coherent epitaxial Cu film on Fe(100), θ = 2 ML; r²SCAN+rVV10; work function Φ: 4.18 eV; shortest interfacial bond length to substrate Fe: 2.49 Å; QTAIM (Bader) charge per atom of the first layer: -0.19 e; size of the outermost atomic layer's Hirshfeld spin moment, per atom: 0.03 μ_B; top-layer d-band center, ε$_d$ − E$_F$: -2.43 eV
one Bi adatom on unsupported monolayer graphene bearing a divacancy in the 555-777 configuration, landing site, 70 atoms in the sheet supercell; r²SCAN+rVV10; φ on the metal-atom side: 4.40 eV
adlayer of Me-amd on Al-terminated θ-CuAl2(001), 1.83 nm² cell, Me-amd: N,N'-dimethylacetamidinate; rev-vdW-DF2; work function at an adsorbate density of 2.2 nm⁻²: 2.29 eV; average QTAIM (Bader) charge per adsorbate at 2.2 nm⁻²: -1.00 e; work function at an adsorbate density of 2.7 nm⁻²: 2.24 eV; average QTAIM (Bader) charge per adsorbate at 2.7 nm⁻²: -1.27 e; work function at an adsorbate density of 3.3 nm⁻²: 1.86 eV; average QTAIM (Bader) charge per adsorbate at 3.3 nm⁻²: -1.00 e
Al(CH$_3$) overlayer on Mo(321), A = 1.11 nm²; rev-vdW-DF2; work function at an adsorbate density of 10.8 nm⁻²: 4.32 eV; average QTAIM (Bader) charge per adsorbate at 10.8 nm⁻²: 0.37 e; work function at an adsorbate density of 11.7 nm⁻²: 4.33 eV; average QTAIM (Bader) charge per adsorbate at 11.7 nm⁻²: 0.35 e; work function at an adsorbate density of 12.6 nm⁻²: 4.34 eV; average QTAIM (Bader) charge per adsorbate at 12.6 nm⁻²: 0.36 e
coherent epitaxial Pt film on Rh(111), θ = 2 ML; r²SCAN+rVV10 (remark: the slab's magnetism may be an artefact); work function Φ: 5.88 eV; shortest interfacial bond length to substrate Rh: 2.74 Å; QTAIM (Bader) charge per atom of the first layer: -0.04 e; size of the outermost atomic layer's Hirshfeld spin moment, per atom: 0.00 μ_B; top-layer d-band center, ε$_d$ − E$_F$: -2.51 eV
OH adlayer/C49-TiSi$_2$(021) (Si-terminated, a < c < b), A = 1.36 nm²; rev-vdW-DF2; work function at an adsorbate density of 0.7 nm⁻²: 4.74 eV; average QTAIM (Bader) charge per adsorbate at 0.7 nm⁻²: -0.80 e; work function at an adsorbate density of 2.2 nm⁻²: 4.33 eV; average QTAIM (Bader) charge per adsorbate at 2.2 nm⁻²: -0.80 e; work function at an adsorbate density of 3.7 nm⁻²: 3.83 eV; average QTAIM (Bader) charge per adsorbate at 3.7 nm⁻²: -0.80 e
IrSi (iridium silicide) (#62), suspended 0.59 nm diameter [001]-oriented nanowire, 12-atom Ir$_6$Si$_6$ repeat unit; RPBE on rescaled r²SCAN geometries (remark: this method missed its lab check on elements' work functions; partly reconstructed from the ideal cut); work function: 4.51 eV
pseudomorphic Ti/MgO(100) with a clean substrate surface, θ = 3 ML; r²SCAN+rVV10; work function Φ: 4.08 eV; shortest interfacial bond length to substrate O: 2.18 Å; size of the outermost atomic layer's Hirshfeld spin moment, per atom: 0.93 μ_B; top-layer d-band center, ε$_d$ − E$_F$: 1.22 eV
single Ru adatom on suspended graphene with a tetravacancy made by removing one C atom and its three neighbours, each of its 6 edge atoms terminated by one H, landing site, 74 atoms in the sheet supercell; r²SCAN+rVV10; φ on the metal-atom side: 4.00 eV
initially clean Al(110) after adsorption of 17.8 Br atoms per nm², cell area 0.90 nm²; RPBE//r²SCAN+rVV10 (remark: a rebuilt layer, which a real surface needn't reach; r2SCAN+rVV10 missed its lab check on level shifts); work function Φ: 5.28 eV; ΔWF vs. unmodified surface: 1.25 eV
adsorbate layer of CO on TaSi$_2$(10$\bar{1}$2) with Si termination, A = 1.53 nm²; rev-vdW-DF2; work function at an adsorbate density of 0.7 nm⁻²: 4.99 eV; average QTAIM (Bader) charge per adsorbate at 0.7 nm⁻²: -0.38 e; work function at an adsorbate density of 2.0 nm⁻²: 5.19 eV; average QTAIM (Bader) charge per adsorbate at 2.0 nm⁻²: -0.40 e; work function at an adsorbate density of 3.9 nm⁻²: 5.38 eV; average QTAIM (Bader) charge per adsorbate at 3.9 nm⁻²: -0.39 e
adlayer of atomic Si on Mo/Si-terminated tetragonal MoSi2(110), A = 1.25 nm²; rev-vdW-DF2; work function at an adsorbate density of 13.6 nm⁻²: 4.53 eV; average QTAIM (Bader) charge per adsorbate at 13.6 nm⁻²: -0.03 e
NH-covered Mo/N-terminated β-Mo$_2$N(001) surface, A = 1.08 nm²; rev-vdW-DF2 (remark: at best metastable in rev-vdW-DF2); work function at an adsorbate density of 14.8 nm⁻²: 4.08 eV; average QTAIM (Bader) charge per adsorbate at 14.8 nm⁻²: -0.73 e
CH overlayer on Co(0001), A = 0.85 nm²; rev-vdW-DF2; work function at an adsorbate density of 10.6 nm⁻²: 4.08 eV; average QTAIM (Bader) charge per adsorbate at 10.6 nm⁻²: -0.42 e; work function at an adsorbate density of 14.1 nm⁻²: 3.79 eV; average QTAIM (Bader) charge per adsorbate at 14.1 nm⁻²: -0.38 e; work function at an adsorbate density of 16.5 nm⁻²: 3.55 eV; average QTAIM (Bader) charge per adsorbate at 16.5 nm⁻²: -0.35 e
coherent epitaxial Zn film on Mo(100), θ = 2 ML; r²SCAN+rVV10 (remark: the slab's magnetism may be an artefact); work function Φ: 4.54 eV; shortest interfacial bond length to substrate Mo: 2.75 Å; QTAIM (Bader) charge per atom of the first layer: -0.12 e; size of the outermost atomic layer's Hirshfeld spin moment, per atom: 0.00 μ_B
an adlayer of atomic Cl on N/Ti-terminated TiN(100), 1.07 nm² cell; rev-vdW-DF2 (remark: at best metastable in rev-vdW-DF2; a forced packing, past saturation); work function at an adsorbate density of 12.1 nm⁻²: 5.89 eV; average QTAIM (Bader) charge per adsorbate at 12.1 nm⁻²: -0.44 e
one Pb adatom on unsupported monolayer graphene bearing a divacancy in the 555-777 configuration, landing site, 70 atoms in the sheet supercell; r²SCAN+rVV10; φ on the metal-atom side: 3.61 eV
F adlayer on the Si-terminated NiSi$_2$(111) surface, A = 1.15 nm²; rev-vdW-DF2 (remark: the surface itself rearranges; may be far too high, as forms that rebuild the surface were set aside); work function at an adsorbate density of 10.4 nm⁻²: 6.77 eV; average QTAIM (Bader) charge per adsorbate at 10.4 nm⁻²: -0.84 e; work function at an adsorbate density of 13.0 nm⁻²: 6.78 eV; average QTAIM (Bader) charge per adsorbate at 13.0 nm⁻²: -0.84 e; work function at an adsorbate density of 16.5 nm⁻²: 6.98 eV; average QTAIM (Bader) charge per adsorbate at 16.5 nm⁻²: -0.83 e
initially clean W(110) after adsorption of 28.3 O atoms per nm², cell area 0.85 nm²; r²SCAN+rVV10 (remark: a rebuilt layer, which a real surface needn't reach; this method missed its lab check on level shifts); work function Φ: 6.94 eV; ΔWF vs. unmodified surface: 2.01 eV
intermetallic IrAl (#221), isolated 3.14 nm thick (100) slab, 21 atomic planes, top and bottom surfaces terminated by aluminum; DFT (r2SCAN) (remark: this method missed its lab check on elements' work functions; magnetic here, unlike the bulk, perhaps spuriously); work function: 4.22 eV
Ir (#225), isolated 0.68 nm thick (110) slab, 5 atomic layers thick, top surface covered by an ordered nitrogen overlayer at 9.5 atoms nm⁻²; PBEsol on rescaled r²SCAN geometries (remark: this method missed its lab check on elements' work functions); (Φ$_{top}$ + Φ$_{bottom}$)/2: 5.16 eV
atomic phosphorus on the Si-terminated (011) face of RhSi with the MnP structure (lattice axes b < a < c), A = 1.58 nm²; rev-vdW-DF2 (remark: at best metastable in rev-vdW-DF2); work function at an adsorbate density of 16.4 nm⁻²: 4.85 eV; average QTAIM (Bader) charge per adsorbate at 16.4 nm⁻²: -0.10 e
vanadium film strained to the in-plane lattice constant of bare, tungsten-terminated WC(0001), θ = 3 ML; r²SCAN+rVV10; work function Φ: 3.71 eV; shortest interfacial bond length to substrate W: 2.61 Å; QTAIM (Bader) charge per atom of the first layer: 0.32 e; size of the outermost atomic layer's Hirshfeld spin moment, per atom: 2.19 μ_B; top-layer d-band center, ε$_d$ − E$_F$: 0.70 eV
intermetallic Al$_3$Sc (#221), isolated 0.72 nm thick (110) slab, 5 atomic planes, top and bottom surfaces terminated by aluminum; RPBE on rescaled r²SCAN geometries (remark: this method missed its lab check on elements' work functions); work function: 4.02 eV
Ta (Im-3m), free-standing 0.46 nm diameter [100] nanowire, 3 atoms per repeat; PBEsol on rescaled r²SCAN geometries (remark: this method missed its lab check on elements' work functions); work function: 3.73 eV
Ni$_2$Si (nickel silicide) (#62), isolated 0.18 nm thick (010) slab, 1-atomic-layer slab; DFT (r2SCAN) (remark: this method missed its lab check on elements' work functions; magnetic here, unlike the bulk, perhaps spuriously); work function: 5.19 eV
coherent epitaxial Cu film on Ru(0001), film thickness 1 ML; r²SCAN+rVV10; work function Φ: 4.64 eV; shortest interfacial bond length to substrate Ru: 2.60 Å; QTAIM (Bader) charge per atom of the first layer: 0.00 e; size of the outermost atomic layer's Hirshfeld spin moment, per atom: 0.00 μ_B; top-layer d-band center, ε$_d$ − E$_F$: -2.41 eV
NH overlayer on CsCl-structured RuSi(110) with both Ru and Si exposed, A = 0.97 nm²; rev-vdW-DF2 (remark: the surface itself rearranges); work function at an adsorbate density of 16.5 nm⁻²: 3.01 eV; average QTAIM (Bader) charge per adsorbate at 16.5 nm⁻²: -1.27 e
pseudomorphic Re on Ta(100), 2 monolayers; r²SCAN+rVV10; work function Φ: 4.51 eV; shortest interfacial bond length to substrate Ta: 2.84 Å; QTAIM (Bader) charge per atom of the first layer: -0.40 e; size of the outermost atomic layer's Hirshfeld spin moment, per atom: 0.00 μ_B; top-layer d-band center, ε$_d$ − E$_F$: -0.76 eV
CoSi$_2$ (cobalt silicide) (#225), isolated 0.71 nm thick (100) slab, ordered array of 7.1 chlorine adatoms per nm² on the upper face of 5 atomic layers ending in silicon on both sides; DFT (r2SCAN) (remark: this method missed its lab check on elements' work functions); (Φ$_{top}$ + Φ$_{bottom}$)/2: 5.18 eV
epitaxial V film lattice-matched in plane to fcc Co(111), film thickness 1 ML; r²SCAN+rVV10; work function Φ: 5.39 eV; shortest interfacial bond length to substrate Co: 2.60 Å; QTAIM (Bader) charge per atom of the first layer: 0.23 e; size of the outermost atomic layer's Hirshfeld spin moment, per atom: 0.53 μ_B; top-layer d-band center, ε$_d$ − E$_F$: 0.61 eV
pseudomorphic Zr/MgO(100) with a clean substrate surface, film thickness 1 ML; r²SCAN+rVV10; work function Φ: 4.09 eV; shortest interfacial bond length to substrate O: 2.33 Å; size of the outermost atomic layer's Hirshfeld spin moment, per atom: 0.73 μ_B; top-layer d-band center, ε$_d$ − E$_F$: 1.26 eV